First-principles data

α-cristobalite SiO2(101) with 4.9 single silanols per nm², reaction O-SiH2(NEt2)* + NH2 → O-SiH2(NEtCHMe)* + NH3 (hydrogen abstraction by a radical; following O-H* + SiH2(NEt2)2 → O-SiH2(NEt2)* + HNEt2; the grafted Si is bonded to one O of the surface), 1.63 nm² cell
functional: transition-state theory on r2SCAN+rVV10
remark: not checked against measurements; depends by tenths of an eV on whether the radical is hydrogen-bonded; depends on whether the radical takes a hydrogen bond
log10 of the first-order rate constant in s⁻¹ for barrier crossing from the adsorbed state at 300 °C: 11.4
log10 of the first-order rate constant in s⁻¹ for barrier crossing from the adsorbed state at 400 °C: 11.7

silver (Ag) (Fm$\bar{3}$m, no. 225), iridium diffusion by exchange with a vacancy, Ag-site substitutional–vacancy pair, vacancy also on the Ag site
functional: RPBE on r2SCAN geometries
remark: the same calculation in r2SCAN missed its lab check on differences between solutes
diffusion activation energy at the equilibrium vacancy concentration: 2.02 eV
Q at fixed vacancy concentration: 1.38 eV

0.25 ML O(fcc)/Ir(111)-(2×2), surface O atom (bonded to 3 Ir, and to B of the adsorbate; level with the adsorbate-free surface's top heavy atom) beside intact adsorbed BMe3, surface coverage 0.98 nm⁻²
functional: RPBE ΔSCF on r2SCAN+rVV10 geometries
remark: its lab check passed, but had no case like this
BE(O 1s) relative to the Fermi edge with single-line experimental calibration: 530.75 eV

amorphous GaZnO_x (Ga/Zn = 2/1), Ga atom (bonded to 4 O at 1.83 to 1.90 Å) (the highest in coupling of 3 such), defect-free quenched configuration #6
functional: DFT (r2SCAN)
remark: such values missed their lab check; a learned potential made the glass
⁷¹Ga C_Q: 13.1 MHz
quadrupolar asymmetry: 0.86

beta-gallium oxide, substitutional beryllium on the gallium site neighboring substitutional iron on the gallium site (Be$_\text{Ga}$–Fe$_\text{Ga}$), charge -1, spin 5/2, on the Ga site with 4 O at a mean 1.84 Å and the Ga site with 6 O at a mean 2.00 Å, about C1 symmetry, nucleus: Be with 4 O at 1.65 to 1.81 Å, part of the defect, 3.17 Å from the atom with the most spin
functional: hybrid DFT (HSE06)
smallest in absolute value of the three ⁹Be principal hyperfine couplings: 0.03 MHz
principal hyperfine value of Be-9, middle in magnitude: 0.12 MHz
largest-magnitude principal ⁹Be hyperfine value: -1.02 MHz

bare GaN(10$\bar{1}$0) surface, surface Ga atom (bonded to 3 N, and to Cl of the adsorbate; 0.2 Å below the adsorbate-free surface's top heavy atom; one of 2 alike) beside reacted SiCl4 (split into Cl3Si (on Ga and N) and Cl (on Ga)), surface coverage 1.01 nm⁻²
functional: r2SCAN+rVV10
remark: other products may be lower
distance from Ga to its nearest bonded N neighbour: 1.81 Å
largest bonded Ga–N distance: 1.92 Å
d(Ga–Cl_ads): 2.41 Å

boron nitride (BN) (F$\bar{4}$3m, no. 216), lattice B atom given an initial recoil energy, PKA coordinated by 4 N, 184-atom supercell, 0 K, recoil direction [-1 -0.72 0.65], 11° from the direction to a bonded neighbor, impact parameter 0.3 Å with the N atom 1.5 Å ahead, single trajectory, PKA energy 35.7 eV
functional: r2SCAN molecular dynamics
excess potential energy over the defect-free crystal at t = 24.19 fs: 26.92 eV
excess potential energy over the defect-free crystal at t = 35.34 fs: 25.73 eV
excess potential energy over the defect-free crystal at t = 52.03 fs: 25.00 eV
excess potential energy over the defect-free crystal at t = 76.18 fs: 23.49 eV
excess potential energy over the defect-free crystal at t = 114.23 fs: 21.70 eV
excess potential energy over the defect-free crystal at t = 171.19 fs: 20.37 eV

monoclinic zirconia (P2$_1$/c, no. 14), substitutional nitrogen on the oxygen site neighboring substitutional strontium on the zirconium site (N$_\text{O}$–Sr$_\text{Zr}$), q = +3, 3-fold coordinated O site, host O–Zr bond lengths 2.05–2.16 Å
functional: DFT (r2SCAN)
remark: such values missed their lab check
initial-state O 1s BE shift vs. pristine bulk (one atom, 1.6 Å from defect center): 4.46 eV
initial-state O 1s BE shift vs. pristine bulk (one atom, 1.7 Å from defect center): 4.50 eV
initial-state O 1s core-level shift (CLS, binding-energy scale) from the perfect lattice for one atom in the shell 2.9 Å from the defect center, ranked 3rd of the shell's 3 site classes by decreasing value: 0.14 eV
initial-state O 1s core-level binding energy shift relative to the pristine crystal for an atom 2.9 Å from the defect center (2nd highest value among 3 inequivalent site types at that distance): 0.22 eV
initial-state O 1s ΔBE referenced to the defect-free host (1 atom, distance to defect center 2.9 Å, algebraic maximum over 3 nonequivalent sites at that distance): 0.95 eV
initial-state O 1s BE shift vs. pristine bulk (one atom, 3.0 Å from defect center): 0.78 eV